Q: What does RPBE on rescaled r2SCAN geometries give for a free-standing 1.13 nm thick (110) film of CoSi2 (Fm-3m) (6 atomic layers, with 5 H atoms/nm² adsorbed in an ordered layer on the top face, 300 K, current along [001]) (remark: not checked against measurements)?
A: The ballistic conductance per width (Fermi level shifted by -0.2 eV) is 5.19 G₀/nm, the ballistic conductance per width (Fermi level shifted by -0.1 eV) is 5.03 G₀/nm, the ballistic conductance per width (Fermi level shifted by +0.1 eV) is 6.39 G₀/nm and the ballistic conductance per width (Fermi level shifted by +0.2 eV) is 6.47 G₀/nm.

Task: estimate the PBEsol on rescaled r2SCAN geometries result for a suspended (0001)-oriented film, 5.1 nm in thickness, of Ti (No. 194) (22 atomic layers, 300 K, current along [11-20]) (remark: not checked against measurements; functionals differ widely on its moments).
Answer: ballistic conductance per width 45.4 G₀/nm, ballistic conductance per cross-sectional area 0.698 ×10¹⁵ S/m², ratio to the bulk's ballistic conductance per area 1.07, ratio to the bulk's conductivity (at the same constant relaxation time) 0.939 and share of the ballistic conductance in the better-conducting spin channel 50 %

Q: What does PBEsol on rescaled r2SCAN geometries give for a suspended (10-10)-oriented film, 1.94 nm in thickness, of Al3Ir intermetallic (No. 194) (16 atomic layers, both faces Al-terminated, 300 K, current along [0001]) (remark: not checked against measurements; partly reconstructed from the ideal cut)?
A: The ballistic conductance per width is 4.82 G₀/nm, the ballistic conductance per cross-sectional area is 0.192 ×10¹⁵ S/m², the ratio to the bulk's ballistic conductance per area is 0.491 and the ratio to the bulk's conductivity (at the same constant relaxation time) is 0.348.

Q: What does RPBE on rescaled r2SCAN geometries give for a free-standing 1.14 nm thick (001) film of TaP (I41md) (8 atomic layers, unlike faces with the top one Ta-terminated, with 9 F atoms/nm² adsorbed in an ordered layer on the top face, 300 K, current along the more conductive in-plane <100> axis) (remark: not checked against measurements)?
A: The ballistic conductance per width (Fermi level shifted by -0.2 eV) is 8.97 G₀/nm, the ballistic conductance per width (Fermi level shifted by -0.1 eV) is 7.86 G₀/nm, the ballistic conductance per width (Fermi level shifted by +0.1 eV) is 6.10 G₀/nm and the ballistic conductance per width (Fermi level shifted by +0.2 eV) is 4.03 G₀/nm.

Task: estimate the r2SCAN meta-GGA result for a free-standing 3.11 nm thick (111) film of Ir (Fm-3m) (14 atomic layers, with 7.8 N atoms/nm² adsorbed in an ordered layer on the top face, 300 K, current along [1-21]) (remark: not checked against measurements; the adsorbed layer is unstable against desorbing as molecules).
Answer: ballistic conductance per width (Fermi level shifted by -0.2 eV) 60.0 G₀/nm, ballistic conductance per width (Fermi level shifted by -0.1 eV) 60.9 G₀/nm, ballistic conductance per width (Fermi level shifted by +0.1 eV) 59.8 G₀/nm and ballistic conductance per width (Fermi level shifted by +0.2 eV) 58.6 G₀/nm

Task: estimate the r2SCAN meta-GGA result for a suspended (010)-oriented film, 0.39 nm in thickness, of Cu3Al intermetallic (No. 59) (with the a axis shorter than b, 3 atomic layers, both faces Al/Cu-terminated, 300 K, current along [001]) (remark: not checked against measurements).
Answer: ballistic conductance per width (Fermi level shifted by -0.2 eV) 5.12 G₀/nm, ballistic conductance per width (Fermi level shifted by -0.1 eV) 4.65 G₀/nm, ballistic conductance per width (Fermi level shifted by +0.1 eV) 3.73 G₀/nm and ballistic conductance per width (Fermi level shifted by +0.2 eV) 2.91 G₀/nm

Task: estimate the PBEsol on rescaled r2SCAN geometries result for a suspended (100)-oriented film, 0.23 nm in thickness, of hafnium nitride HfN (No. 225) (1 atomic layer, 300 K, current along [001]) (remark: not checked against measurements; functionals differ widely on its moments).
Answer: ballistic conductance per width (Fermi level shifted by -0.2 eV) 2.85 G₀/nm, ballistic conductance per width (Fermi level shifted by -0.1 eV) 3.47 G₀/nm, ballistic conductance per width (Fermi level shifted by +0.1 eV) 4.63 G₀/nm and ballistic conductance per width (Fermi level shifted by +0.2 eV) 5.05 G₀/nm

Task: estimate the r2SCAN meta-GGA result for a suspended (111)-oriented film, 1.19 nm in thickness, of Ag (No. 225) (5 atomic layers, with 6.9 F atoms/nm² adsorbed in an ordered layer on the top face, 300 K, current along [10-1]) (remark: not checked against measurements).
Answer: ballistic conductance per width 10.0 G₀/nm, ballistic conductance per cross-sectional area 0.654 ×10¹⁵ S/m², ratio to the bulk's ballistic conductance per area 0.720, ratio to the bulk's conductivity (at the same constant relaxation time) 0.564 and ratio to the clean film's ballistic conductance (along the same crystal direction) 0.702

Task: estimate the PBEsol + non-self-consistent spin-orbit coupling on rescaled r2SCAN geometries result for a suspended (010)-oriented film, 0.46 nm in thickness, of rhodium silicide RhSi (No. 62) (3 atomic layers, 300 K, current along [100]) (remark: not checked against measurements; functionals differ widely on its moments; run without spin, though it may be magnetic).
Answer: ballistic conductance per width (Fermi level shifted by -0.2 eV) 1.96 G₀/nm, ballistic conductance per width (Fermi level shifted by -0.1 eV) 2.64 G₀/nm, ballistic conductance per width (Fermi level shifted by +0.1 eV) 2.78 G₀/nm and ballistic conductance per width (Fermi level shifted by +0.2 eV) 2.80 G₀/nm

Task: estimate the PBEsol + non-self-consistent spin-orbit coupling on rescaled r2SCAN geometries result for a suspended (0001)-oriented film, 1.09 nm in thickness, of tantalum silicide TaSi2 (No. 180) (5 atomic layers, 300 K, current along [10-10]) (remark: not checked against measurements).
Answer: ballistic conductance per width 7.63 G₀/nm, ballistic conductance per cross-sectional area 0.542 ×10¹⁵ S/m², ratio to the bulk's ballistic conductance per area 1.51 and ratio to the bulk's conductivity (at the same constant relaxation time) 1.10

Task: estimate the PBEsol + non-self-consistent spin-orbit coupling on rescaled r2SCAN geometries result for a suspended (01-12)-oriented film, 0.85 nm in thickness, of Pt2Al3 intermetallic (No. 164) (12 atomic layers, 300 K, current along [01-1-1]) (remark: not checked against measurements).
Answer: ballistic conductance per width 3.03 G₀/nm, ballistic conductance per cross-sectional area 0.278 ×10¹⁵ S/m², ratio to the bulk's ballistic conductance per area 0.652 and ratio to the bulk's conductivity (at the same constant relaxation time) 0.305

Q: What does PBEsol on rescaled r2SCAN geometries give for a suspended (010)-oriented film, 0.52 nm in thickness, of palladium silicide PdSi (No. 62) (3 atomic layers, 300 K, current along [100]) (remark: not checked against measurements)?
A: The ballistic conductance per width (Fermi level shifted by -0.2 eV) is 2.04 G₀/nm, the ballistic conductance per width (Fermi level shifted by -0.1 eV) is 2.22 G₀/nm, the ballistic conductance per width (Fermi level shifted by +0.1 eV) is 2.72 G₀/nm and the ballistic conductance per width (Fermi level shifted by +0.2 eV) is 3.41 G₀/nm.

Task: estimate the RPBE on rescaled r2SCAN geometries result for a suspended (110)-oriented film, 0.88 nm in thickness, of Os2Al3 intermetallic (No. 139) (4 atomic layers, 300 K, current along [1-1-1]) (remark: not checked against measurements).
Answer: ballistic conductance per width (Fermi level shifted by -0.2 eV) 6.13 G₀/nm, ballistic conductance per width (Fermi level shifted by -0.1 eV) 6.36 G₀/nm, ballistic conductance per width (Fermi level shifted by +0.1 eV) 5.06 G₀/nm and ballistic conductance per width (Fermi level shifted by +0.2 eV) 4.17 G₀/nm

Q: What does RPBE on rescaled r2SCAN geometries give for a suspended (111)-oriented film, 1.16 nm in thickness, of tantalum carbide TaC (No. 225) (9 atomic layers, both faces Ta-terminated, 300 K, current along [10-1]) (remark: not checked against measurements)?
A: The ballistic conductance per width is 6.29 G₀/nm, the ballistic conductance per cross-sectional area is 0.417 ×10¹⁵ S/m², the ratio to the bulk's ballistic conductance per area is 0.394 and the ratio to the bulk's conductivity (at the same constant relaxation time) is 0.164.

Q: What does RPBE on rescaled r2SCAN geometries give for a suspended (101)-oriented film, 0.81 nm in thickness, of Al3Hf intermetallic (No. 139) (D022 structure, 9 atomic layers, both faces Al-terminated and cut 0.90 Å above the next Al layer, 300 K, current along [1-1-1]) (remark: not checked against measurements; partly reconstructed from the ideal cut)?
A: The ballistic conductance per width is 2.93 G₀/nm, the ballistic conductance per cross-sectional area is 0.278 ×10¹⁵ S/m², the ratio to the bulk's ballistic conductance per area is 0.587 and the ratio to the bulk's conductivity (at the same constant relaxation time) is 0.463.

Task: estimate the PBEsol on rescaled r2SCAN geometries result for a free-standing 2.91 nm thick (110) film of OsSi (Pm-3m) (14 atomic layers, 300 K, current along [1-10]) (remark: not checked against measurements).
Answer: ballistic conductance per width (Fermi level shifted by -0.2 eV) 19.0 G₀/nm, ballistic conductance per width (Fermi level shifted by -0.1 eV) 17.7 G₀/nm, ballistic conductance per width (Fermi level shifted by +0.1 eV) 14.1 G₀/nm and ballistic conductance per width (Fermi level shifted by +0.2 eV) 13.9 G₀/nm

Task: estimate the RPBE on rescaled r2SCAN geometries result for a suspended (100)-oriented film, 1.07 nm in thickness, of Cu (No. 225) (6 atomic layers, with 7.8 N atoms/nm² adsorbed in an ordered layer on the top face, 300 K, current along [011]) (remark: not checked against measurements).
Answer: ballistic conductance per width 9.28 G₀/nm, ballistic conductance per cross-sectional area 0.652 ×10¹⁵ S/m², ratio to the bulk's ballistic conductance per area 0.583, ratio to the bulk's conductivity (at the same constant relaxation time) 0.457 and ratio to the clean film's ballistic conductance (along the same crystal direction) 0.595

Task: estimate the r2SCAN meta-GGA result for a suspended (111)-oriented film, 0.47 nm in thickness, of Al3Sc intermetallic (No. 221) (2 atomic layers, 300 K, current along [10-1]) (remark: not checked against measurements).
Answer: ballistic conductance per width (Fermi level shifted by +0.2 eV) 5.01 G₀/nm

Q: What does r2SCAN meta-GGA give for a suspended (0001)-oriented film, 1.28 nm in thickness, of tungsten carbide WC (No. 187) (9 atomic layers, both faces W-terminated, with 6.8 H atoms/nm² adsorbed in an ordered layer on the top face, 300 K, current along [1-100]) (remark: not checked against measurements)?
A: The ballistic conductance per width (Fermi level shifted by -0.2 eV) is 6.33 G₀/nm, the ballistic conductance per width (Fermi level shifted by -0.1 eV) is 6.30 G₀/nm, the ballistic conductance per width (Fermi level shifted by +0.1 eV) is 6.52 G₀/nm and the ballistic conductance per width (Fermi level shifted by +0.2 eV) is 6.46 G₀/nm.

Task: estimate the r2SCAN meta-GGA result for a free-standing 0.8 nm thick (11-20) film of Ni2Al3 (P-3m1) (4 atomic layers, 300 K, current along [0001]) (remark: not checked against measurements).
Answer: ballistic conductance per width (Fermi level shifted by -0.2 eV) 7.15 G₀/nm, ballistic conductance per width (Fermi level shifted by -0.1 eV) 6.61 G₀/nm, ballistic conductance per width (Fermi level shifted by +0.1 eV) 6.70 G₀/nm and ballistic conductance per width (Fermi level shifted by +0.2 eV) 6.66 G₀/nm

Q: What does PBEsol on rescaled r2SCAN geometries give for a suspended (100)-oriented film, 1.73 nm in thickness, of niobium arsenide NbAs (No. 109) (10 atomic layers, 300 K, current along [010]) (remark: not checked against measurements; functionals differ widely on its moments; very sensitive to the Fermi level)?
A: The ballistic conductance per width is 4.12 G₀/nm, the ballistic conductance per cross-sectional area is 0.186 ×10¹⁵ S/m², the ratio to the bulk's ballistic conductance per area is 3.42 and the ratio to the bulk's conductivity (at the same constant relaxation time) is 1.35.

Task: estimate the RPBE on rescaled r2SCAN geometries result for a suspended (111)-oriented film, 1.24 nm in thickness, of titanium silicide TiSi2 (No. 70) (with a the shortest axis and c the longest, 20 atomic layers, both faces Si-terminated and cut 0.28 Å above the next Si layer, with 4.4 N atoms/nm² adsorbed in an ordered layer on the top face, 300 K, current along [1-10]) (remark: not checked against measurements).
Answer: ballistic conductance per width 6.15 G₀/nm, ballistic conductance per cross-sectional area 0.381 ×10¹⁵ S/m², ratio to the bulk's ballistic conductance per area 0.621 and ratio to the bulk's conductivity (at the same constant relaxation time) 0.311

Q: What does PBEsol on rescaled r2SCAN geometries give for a suspended (10-10)-oriented film, 1.17 nm in thickness, of Ru (No. 194) (10 atomic layers, both faces Ru-terminated and cut 0.78 Å above the next layer, with 8.7 F atoms/nm² adsorbed in an ordered layer on the top face, 300 K, current along [1-210]) (remark: not checked against measurements; functionals differ widely on its moments)?
A: The ballistic conductance per width (Fermi level shifted by -0.2 eV) is 18.6 G₀/nm, the ballistic conductance per width (Fermi level shifted by -0.1 eV) is 18.2 G₀/nm, the ballistic conductance per width (Fermi level shifted by +0.1 eV) is 18.3 G₀/nm and the ballistic conductance per width (Fermi level shifted by +0.2 eV) is 19.0 G₀/nm.

Task: estimate the r2SCAN meta-GGA result for a suspended (111)-oriented film, 0.64 nm in thickness, of tantalum nitride TaN (No. 225) (5 atomic layers, both faces Ta-terminated, 300 K, current along [10-1]) (remark: not checked against measurements).
Answer: ballistic conductance per width (Fermi level shifted by -0.2 eV) 4.88 G₀/nm, ballistic conductance per width (Fermi level shifted by -0.1 eV) 5.20 G₀/nm, ballistic conductance per width (Fermi level shifted by +0.1 eV) 7.25 G₀/nm and ballistic conductance per width (Fermi level shifted by +0.2 eV) 7.69 G₀/nm

Q: What does RPBE on rescaled r2SCAN geometries give for a suspended (100)-oriented film, 1.06 nm in thickness, of titanium nitride TiN (No. 225) (5 atomic layers, with 5.6 F atoms/nm² adsorbed in an ordered layer on the top face, 300 K, current along [011]) (remark: not checked against measurements)?
A: The ballistic conductance per width (Fermi level shifted by -0.2 eV) is 12.8 G₀/nm, the ballistic conductance per width (Fermi level shifted by -0.1 eV) is 13.5 G₀/nm, the ballistic conductance per width (Fermi level shifted by +0.1 eV) is 16.0 G₀/nm and the ballistic conductance per width (Fermi level shifted by +0.2 eV) is 16.5 G₀/nm.

Q: What does RPBE on rescaled r2SCAN geometries give for a suspended (110)-oriented film, 0.21 nm in thickness, of PtAl2 intermetallic (No. 225) (1 atomic layer, 300 K, current along [1-10]) (remark: not checked against measurements)?
A: The ballistic conductance per width (Fermi level shifted by -0.2 eV) is 2.45 G₀/nm, the ballistic conductance per width (Fermi level shifted by -0.1 eV) is 2.91 G₀/nm, the ballistic conductance per width (Fermi level shifted by +0.1 eV) is 3.62 G₀/nm and the ballistic conductance per width (Fermi level shifted by +0.2 eV) is 4.01 G₀/nm.

Task: estimate the r2SCAN meta-GGA result for a suspended (11-20)-oriented film, 1.13 nm in thickness, of molybdenum phosphide MoP (No. 187) (7 atomic layers, with 5.6 N atoms/nm² adsorbed in an ordered layer on the top face, 300 K, current along [0001]) (remark: not checked against measurements; magnetic here, unlike the bulk, perhaps spuriously; functionals differ widely on its moments).
Answer: ballistic conductance per width (Fermi level shifted by -0.2 eV) 6.61 G₀/nm, ballistic conductance per width (Fermi level shifted by -0.1 eV) 5.60 G₀/nm, ballistic conductance per width (Fermi level shifted by +0.1 eV) 6.18 G₀/nm and ballistic conductance per width (Fermi level shifted by +0.2 eV) 6.17 G₀/nm

Q: What does r2SCAN meta-GGA give for a free-standing 2 nm thick (101) film of Al3Zr (I4/mmm) (D023 structure, 41 atomic layers, both faces Al-terminated and cut 0.49 Å above the next Al layer, 300 K, current along [1-1-1]) (remark: not checked against measurements)?
A: The ballistic conductance per width (Fermi level shifted by -0.2 eV) is 6.41 G₀/nm, the ballistic conductance per width (Fermi level shifted by -0.1 eV) is 6.76 G₀/nm, the ballistic conductance per width (Fermi level shifted by +0.1 eV) is 4.97 G₀/nm and the ballistic conductance per width (Fermi level shifted by +0.2 eV) is 4.43 G₀/nm.

Q: What does r2SCAN meta-GGA give for a free-standing 0.2 nm thick (11-20) film of Cu2Al3 (P-3m1) (1 atomic layer, 300 K, current along [1-100]) (remark: not checked against measurements)?
A: The ballistic conductance per width is 2.53 G₀/nm, the ballistic conductance per cross-sectional area is 0.959 ×10¹⁵ S/m², the ratio to the bulk's ballistic conductance per area is 1.72 and the ratio to the bulk's conductivity (at the same constant relaxation time) is 1.19.

Task: estimate the PBEsol on rescaled r2SCAN geometries result for a suspended (110)-oriented film, 1.19 nm in thickness, of ScAl intermetallic (No. 221) (5 atomic layers, 300 K, current along [1-10]) (remark: not checked against measurements).
Answer: ballistic conductance per width 5.57 G₀/nm, ballistic conductance per cross-sectional area 0.365 ×10¹⁵ S/m², ratio to the bulk's ballistic conductance per area 0.957 and ratio to the bulk's conductivity (at the same constant relaxation time) 0.696

Task: estimate the RPBE on rescaled r2SCAN geometries result for a suspended (110)-oriented film, 1.17 nm in thickness, of Nb (No. 229) (5 atomic layers, with 6.4 H atoms/nm² adsorbed in an ordered layer on the top face, 300 K, current along [1-1-1]) (remark: not checked against measurements).
Answer: ballistic conductance per width 17.7 G₀/nm, ballistic conductance per cross-sectional area 1.16 ×10¹⁵ S/m², ratio to the bulk's ballistic conductance per area 0.632, ratio to the bulk's conductivity (at the same constant relaxation time) 0.450 and ratio to the clean film's ballistic conductance (along the same crystal direction) 0.860

Q: What does RPBE on rescaled r2SCAN geometries give for a suspended (111)-oriented film, 1.77 nm in thickness, of ruthenium silicide RuSi (No. 221) (21 atomic layers, both faces Si-terminated, 300 K, current along [1-21]) (remark: not checked against measurements)?
A: The ballistic conductance per width (Fermi level shifted by -0.2 eV) is 10.9 G₀/nm and the ballistic conductance per width (Fermi level shifted by +0.1 eV) is 8.70 G₀/nm.